Simulation summary

compound; symmetry; case; functional; result
Ag₃Sn; Pmmn, orthorhombic; D0a, b < c < a, uniaxial tension along [100], other stresses relaxed; r²SCAN; "true tensile stress (at 10% tensile strain) 2.69 GPa; true tensile stress (at 12.5% tensile strain) 1.93 GPa"
PtAl₂; Fm3̄m, cubic; fluorite structure, [100] tension superimposed on a constant hydrostatic tension of 2 GPa, other stress components relaxed, stress and strain relative to the hydrostatic state; PBEsol; "true tensile stress (at 1% tensile strain) 0.91 GPa; true tensile stress (at 2.5% tensile strain) 2.17 GPa; true tensile stress (at 5% tensile strain) 4.16 GPa; true tensile stress (at 7.5% tensile strain) 6.01 GPa"
TiN; Fm3̄m, cubic; periodically ordered alloy containing 1 Ta_Ti per 8 Ti lattice sites, neutral Ti7TaN8 cell of symmetry Fm-3m, in tension along [100], other stresses relaxed; PBEsol; "true tensile stress (at 1% tensile strain) 5.73 GPa; true tensile stress (at 2.5% tensile strain) 13.3 GPa; true tensile stress (at 5% tensile strain) 23.3 GPa; true tensile stress (at 7.5% tensile strain) 30.2 GPa; true tensile stress (at 10% tensile strain) 34.0 GPa; true tensile stress (at 12.5% tensile strain) 35.2 GPa"
Mo; Im3̄m, cubic; periodically ordered alloy containing 1 Ru_Mo per 16 Mo lattice sites, charge-neutral Mo₁₅Ru cell with Pm-3m symmetry, uniaxial tensile loading along [100], all other stress components relaxed to zero; PBEsol; "true tensile stress (at 1% tensile strain) 3.71 GPa; true tensile stress (at 2.5% tensile strain) 8.87 GPa; true tensile stress (at 5% tensile strain) 16.4 GPa; true tensile stress (at 7.5% tensile strain) 21.8 GPa; true tensile stress (at 10% tensile strain) 25.3 GPa; true tensile stress (at 11.2% tensile strain) 26.0 GPa"